Calculated properties

Compound; Symmetry; Theory; Remark; Result
YCo3Ge2; P6/mmm; r²SCAN, from the Fermi surface; -; mean plasma frequency 4.18 eV
Zr2N2Se; P63/mmc, No. 194; r2SCAN; -; formation energy -1.9 eV per atom
Cs3RbAgI3; R-3m, No. 166; r²SCAN+rVV10; -; "density 4.52 g/cm³; energy above competing phases 75 meV/atom; cohesive energy 2.61 eV/atom"
Au2Al; Pnma, No. 62; r²SCAN, from the optical spectrum; -; plasma energy of the free electrons 6.04 eV
Ca3GeN; Pnma, No. 62; r²SCAN+rVV10; -; formation energy -0.9 eV per atom
Li3H2F; P-3m1; r2SCAN; without LO-TO splitting; highest zone-center phonon frequency 1144 cm⁻¹
Li3SbS3; R3m, No. 160; r2SCAN; -; "hydrostatic piezoelectric coefficient 1.8 pC/N; least principal strain coefficient in a field along the polar axis -3.7 pC/N; largest piezoelectric shear coefficient 14.3 pC/N; largest coupling of a shear thickness vibration 3.4 %"
TlHgTaF6; F-43m, No. 216; r2SCAN; -; net magnetic moment 0.0 μB per atom